Computed values

compound; symmetry; case; method; remark; result
OH-terminated α-cristobalite SiO2(101) with 4.9 single Si-OH groups per nm²; -; band of the Hf-O stretch of OH bonded to Hf (one mode per cell) at the reacting site after the step Hf-O-H* + ZnEt2 → Hf-O-ZnEt* + C2H6 (earlier: HfCl4 binds at O-H and loses Cl as HCl, then H2O replaces the grafted group's Cl with OH, releasing HCl (three times)), 1.6 nm² surface cell; GGA-PBEsol; "another conformer than in r2SCAN+rVV10; the product may have lower forms"; average length of the stretching bonds 1.997 Å
amorphous form of Ga2O3; -; "Ga atom (bonded to 4 O; 3.34 Å from the defect) at an O vacancy holding two H (charge 0; as two H on metals; the missing O was bonded to 3 Ga; nearest metals Ga at 1.6 Å, Ga at 2.0 Å, Ga at 2.1 Å, Ga at 3.0 Å and Ga at 3.6 Å)"; r²SCAN; "not checked against measurements; a learned potential made the glass; with the core hole its sign may differ"; "Ga 1s BE shift (initial state only) vs. mean Ga BE of the defect-free film 0.14 eV; Ga 1s binding energy shift without final-state effects, relative to the same atom in the absence of the defect -0.08 eV"
rutile GeO2; P42/mnm; Sb migration by the interstitial mechanism, path: the lowest for long-range travel, charge +3; r²SCAN; not checked against measurements; migration energy barrier 2.81 eV
H_ad on the Al-terminated Al3Ti(110) slab already carrying 10.0 Cl adatoms per nm²; -; supercell area of 1.4 nm²; rev-vdW-DF2; "the surface itself rearranges; an adsorbed state may be short-lived; the layer has a lower arrangement that the search missed; may include a further rebuilding of the surface"; "adsorbate net charge from Bader charge analysis -0.84 e; change in surface work function after adsorption 0.02 eV; highest harmonic vibrational frequency of the adsorbate 1530 cm⁻¹"
gas-phase reaction HfCl4 + SiH3OH → Hf(OSiH3)Cl3 + HCl; -; "second reactant: a molecular model of a lone silanol, in its smallest model; surface modeled: silica"; ωB97X-D3(BJ); -; entropy of reaction at 298 K and 1 bar -2.7 J/(mol K)
cubic In2O3; -; (N_O + Zn_In) complex, charge +4, C1 symmetry, local vibrational mode: the 3rd highest of 4 found about its light atoms; HSE06 at r2SCAN's lattice; "its lab check passed, but had no case like this; the defect has a further local mode, which wasn't calculated"; harmonic frequency ω 835 cm⁻¹
OH-terminated 4H-SiC(0001), one OH per outermost Si atom; -; ordered monolayer of the silanetriol C12H12O3Si (O-H* + R-Si(OH)3 → O-Si(OH)2R* + H2O, R = biphenyl-4-yl), 3.49 molecules/nm², 2 per cell; optB88-vdW on rev-vdW-DF2 geometries; "this kind of calculation missed its lab check; on the hexagonally stacked one of this polytype's two terraces; such changes were mostly too negative; the silanes aren't cross-linked; the uncoated slab has two close forms, which differ in work function"; ΔΦ (vacuum level shift, no band bending) -0.67 eV
SrVO3(001)/PbTiO3(001)/SrRuO3(001) stack, listed top to bottom, with both electrodes SrO-terminated and tetragonal P4mm PbTiO3, short-circuited; -; 17 cation planes thick, ending in TiO2, cubic perovskite SrRuO3 and cubic perovskite SrVO3 strained to fit the film, abrupt single-domain model, polarized away from the top interface, planes counted from the interface that the polarization points away from; r2SCAN+rVV10; not checked against measurements; "DOS at the Fermi level in cation layer 7 3.3e-07 per eV per cation; DOS at the Fermi level in cation layer 8 3.1e-06 per eV per cation; DOS at the Fermi level in cation layer 9 4e-06 per eV per cation; DOS at the Fermi level in cation layer 10 2.6e-05 per eV per cation; DOS at the Fermi level in cation layer 11 0.00020 per eV per cation; DOS at the Fermi level in cation layer 12 0.00024 per eV per cation"
ScAl7N8; Cm; Gd on Sc's site, an ordered alloy, in the growth that favours it most, with chemical potentials relative to the elements of -2.62 eV for Gd and -3.33 eV for Sc; r2SCAN with HSE06 band edges; "the host itself is unstable; the chemical potentials are unsure; the guest's 4f shell is frozen; not checked against measurements"; "defect formation energy at the valence band maximum (q = 0) 1.28 eV; defect formation energy at the valence band maximum (q = -1) 6.84 eV; defect formation energy at the valence band maximum (q = -2) 12.64 eV; formation energy with the Fermi level at midgap 1.28 eV"
gaseous Cr(CO)4(NMe3); -; name: tetracarbonyl(trimethylamine)chromium; ωB97M-V without VV10//ωB97X-D3(BJ); not checked against measurements; average static electronic dipole polarizability 20.9 Å^3
wurtzite AlN with Ca on 8.33% of the cation sites and Zr on 8.33% of the cation sites; -; (0001) film at -1% biaxial strain, one quasi-random Al40Ca4Zr4N48 cell, lowest unconstrained path found for polarization reversal in 48 formula units; HSE06 on r2SCAN+rVV10 geometries; -; calculated bandgap (at the transition state) 3.68 eV
alpha-Al2O3; R-3c; C on Al's site next to Zn on Al's site, charge +1, C1 symmetry, local vibrational mode: the 2nd highest of 3; r²SCAN; its lab check passed, but had no case like this; harmonic isotopic shift Δν relative to ¹²C on ¹³C labeling of the defect's C atom -40.1 cm⁻¹
amorphous Ga-Zn oxide (Ga:Zn = 1:2); -; "O atom (bonded to 1 Ga and 2 Zn; 3.22 Å from the defect) at an O vacancy with one H 2.4 Å away (charge -1; as H on metal; the missing O was bonded to 1 Ga and 3 Zn; the metals nearest to the vacant site are Zn at 1.6 Å, Ga at 1.8 Å, Zn at 2.0 Å, Zn at 2.5 Å and Zn at 3.5 Å)"; HSE06 on r2SCAN geometries; "such values missed their lab check; a learned potential made the glass; metals trap two of the electrons, and in HSE06 such forms are almost never as stable as charge +1"; C_Q(¹⁷O) 6.02 MHz
surface reaction ZrBr4* + SiCl3* → ZrBr3* + SiBrCl3* on the Si-terminated ZrSi2(021) surface (axes c < a < b); -; -; rev-vdW-DF2; "this method missed its lab check; close to its periodic image, so may depend on the cell's size; only an estimate, as no saddle converged; further bonds break past the saddle"; Ea relative to separately adsorbed reactants 1.34 eV
interstitial H in amorphous In-Si oxide (In:Si = 14:1); -; -; r²SCAN; "a learned potential made the glass; not checked against measurements; the RPA puts such levels lower in energy"; s.d. across samples of the charge transition level (CTL) for +1/-1 (each charge at its own lowest-energy site, hydride-only data for charge -1) 0.14 eV
hexagonal La2O3; -; vanadium dopant on a La site, total magnetic moment 0 μB for q = +2 and 1 μB for q = +1; r²SCAN; -; "mass-weighted structural difference ΔQ = (Σ mi ΔR_i²)^½ between charge states +2 and +1 2.90 amu^½ Å; maximum displacement of any atom between the q = +2 and q = +1 geometries 0.18 Å"
the reaction Ru(tmm)(CO)3* → Ru(CH2C(CH)CH2)(CO)3* + H* on Ru(10-15) precovered with 8.9 CO per nm²; -; 1.69 nm² cell, tmm: trimethylenemethane; RPBE//rev-vdW-DF2; "an adsorbed state may be short-lived; the reactant is unbound in this method, so this means little"; ETS − EIS, with the adsorbed reactant as initial state 1.39 eV
Ni3Sn4; C2/m; Ni3Sn4-type structure, axes b < c < a, β = 105°, in shear on (001) along [010], other stresses relaxed; r²SCAN; this method missed its lab check; "theoretical strength in shear τth (first local maximum of the Cauchy stress) 9.11 GPa; normalized ideal shear strength τ_max/G 0.136"
reaction Al(hfac)(CH3)* → Al(CH3)* + hfac* on Al/Cu-terminated η2-CuAl(001) (axes b < c < a); -; hfac: hexafluoroacetylacetonate; r2SCAN+rVV10//rev-vdW-DF2; this method puts whole depositions too far uphill; energy of reaction with all species adsorbed separately 1.56 eV
the aqueous cleavage of the Si-O bond of Si(CH3)F2-OSiH3 (a cluster model of a low-k organosilicate) by acid hydrolysis with H3O⁺; -; 3 further explicit waters, etchant at 1 mol/L, associative path; ωB97M-V/C-PCM//B3LYP-D4; "this method missed its lab check; probably too high, as the hydronium must stay beside the bond"; "largest free energy barrier at 25 °C measured from the reactants or any preceding minimum 108.6 kJ/mol; base-10 logarithm of the per-bond Eyring rate in s⁻¹ at 25 °C and an etchant concentration of 1 mol L⁻¹ -6.2"
hydroxylated anatase TiO2(001), with 4.7 terminal OH per nm²; -; "C atom (in C6H15O3Ti; bonded to 3 H and C; one of 3 alike) of the adsorbed product of the step O-H* + Ti(OEt)4 → O-Ti(OEt)3* + EtOH, coverage 0.78 per nm²"; r2SCAN on r2SCAN+rVV10 geometries; "the real surface's full reconstruction is left out; the product may have lower forms"; "Bader charge on C in the ground state -0.02 e; net Bader charge of the core-ionized carbon atom, core-hole charge included -1.08 e; gain in QTAIM electron population of the adsorbate due to the core hole (exaggerates the charge transfer) 0.11; spread of initial-state C 1s binding-energy shifts over like sites (maximum minus minimum) 0.13 eV"
*IrO(CH2CHCH2) → *Ir(CH2CHCH2) + *O over Ir(100); -; -; rev-vdW-DF2; -; "stretched Ir-O bond length in the TS geometry (bond breaking) 2.29 Å; ν_imag of the transition state (magnitude, slab frozen) 244 cm⁻¹; q_Bader(ads) at the TS -0.55 e; ZPE correction to Ea,fwd 0.00 eV"
HfZrO4; Pc; (Sc_Hf + H_i) complex, total magnetic moment 1 μB for q = -1 and 0 μB for q = -2; DD-r2SCAN; "one charge is never the lowest (negative U); a lower electronic state was found; the host also self-traps holes; such barriers missed their lab check, and real ones can be far lower"; Eb (Marcus), hole capture, q = -2 0.03 eV
t-Hf0.5Zr0.5O2 (101) slab in vacuum (P42/nmc, 6 cation layers); -; 3.6 × 3.6 × 5.2 Å indexing cell, Hf,Zr alternating planes, bare, 2 Lu_Hf with 1 V_O per 45 Å² cell, dopants in the sub-surface cation layer; PBEsol on r2SCAN+rVV10 geometries; "the same calculation in r2SCAN+rVV10 missed its lab check; the doped film is only metastable with the dopants in the middle; includes a rearrangement of a face with the dopants in the middle"; segregation energy of Lu from the film's middle, negative if favorable -0.491 eV per Lu